Calculated properties

r2SCAN+U+rVV10 run on triclinic C14H28CoN2O12 (P-1, #2), (101) surface plane, outermost layer H (out of 3 H), subsurface H (out of C2H), O (out of C2O), H3O2 (out of H5NO2) and HO, from the bulk band edges finished: electron affinity = 3.89 eV
r2SCAN+rVV10 with HSE06 band edges run on orthorhombic CsHoCdTe3 (cesium holmium cadmium telluride) (Cmcm, #63), Cd_Cs center, at the defect's most favorable μ limit finished: formation energy with Fermi level at valence band top (charge +1) = 0.76 eV, formation energy with Fermi level at valence band top (charge 0) = 1.46 eV, formation energy with Fermi level at valence band top (charge -1) = 2.35 eV